Calculated properties

holmium ytterbium oxide (Ho2Yb7O10) (space group Cmcm) | HSE06 (remark: 4f levels left out) | calculated Eg^dir: 0.85 eV
nickel mercury gallium sulfide (Ni3HgGaS2) (space group R-3m) | r2SCAN | density ρ: 7.85 g cm⁻³ | formation energy with respect to competing phases: 60 meV atom⁻¹ | E_coh: 3.67 eV atom⁻¹ | electronic DOS g(EF): 0.25 per eV per atom
LaTiVO6 (space group Cm) | HSE06 | calculated band-gap energy: 3.39 eV
Ba4BiNTe (space group I4mm), element: Ba | PBEsol, harmonic | lowest q = 0 optical phonon frequency ω calculated with PBEsol (imaginary frequencies given as negative): 31 cm^-1 | ω_max(Γ) (PBEsol, no NAC): 380 cm^-1 | min ωph(q) over cell-doubling q (PBEsol, < 0 if imaginary): 17 cm^-1 | PBEsol minimum phonon frequency ω_min (negative if imaginary, otherwise set to 0): 0 cm^-1 | highest phonon frequency calculated with PBEsol: 407 cm^-1 | average phonon wavenumber in GGA-PBEsol: 106 cm^-1
calcium gold antimonide (CaAuSb) (space group P6_3mc) | r2SCAN+rVV10 | density ρ: 8.15 g cm⁻³ | formation energy with respect to competing phases: -112 meV atom⁻¹ | E_coh: 3.85 eV atom⁻¹ | electronic DOS g(EF): 0.02 per eV per atom
potassium molybdenum arsenide (K2Mo3As3) (space group P-6m2) | r2SCAN+rVV10 | net magnetic moment μ: 0.00 Bohr magnetons per atom
Hg3O4S (space group C2) | r2SCAN+rVV10 | calculated Eg^dir: 1.93 eV
intermetallic MgNiZnAl (space group F-43m) | r2SCAN | formation energy: -0.20 eV atom⁻¹
rubidium zinc oxide (Rb2ZnO2) (space group Cmcm), gap: HSE06, wavelength: 589, thickness: 500 | an independent-particle absorption spectrum (r2SCAN, shifted to HSE06's gap) | calculated absorption onset relative to the band gap: 0.04 eV | n at 589 nm: 1.85 | birefringence at 589 nm: 0.182
AgBaClTe (space group P4/nmm) | r2SCAN+rVV10 | volume: 28.6 Å^3/atom
anti-Ruddlesden-Popper Ba4Sb2O (space group I4/mmm) | r2SCAN | formation energy: -1.79 eV atom⁻¹
Au2BaGeS4 (space group I222) | r2SCAN+rVV10 | lowest optic-mode frequency ω_opt,min: 38 cm^-1 | highest Γ-point phonon frequency including LO–TO splitting: 388 cm^-1
Ta2CoNiH3 (space group Cm) | r2SCAN | net magnetic moment μ: 0.00 Bohr magnetons per atom
NiAs-type lanthanum monoiodide | isotropic Eliashberg theory in r2SCAN | superconducting critical temperature Tc from the isotropic Eliashberg equations: 0.0 K
intermetallic TiNb2Sn (space group P4_2/mmc) | r2SCAN | volume: 18.5 Å^3/atom
sodium niobium telluride (NaNbTe2) (space group R3m) | r2SCAN+rVV10 | volume: 25.1 Å^3/atom